{"formula": "Nb12Ga6BC5", "sg": "P-31m", "xc": "DFT-r2SCAN", "volume [Å³ per atom]": 14.5}
{"formula": "TlMnAlF6", "sg": "P312", "xc": "DFT-HSE06", "calculated widest gap near the Fermi level [eV]": 5.451, "calculated gap between filled and empty levels [eV]": 5.451, "largest spin moment on one atom [μB]": 4.465}